First-principles data

We ran scalar-relativistic PBE0 on the La–W pair (neutral atoms, isolated) (lowest electronic state found, spin-unrestricted) (remark: unlike r2SCAN's) and found that its N$_α$ − N$_β$ at R = 1.8 Å is 3 and its N$_α$ − N$_β$ at R = 2 Å is 3.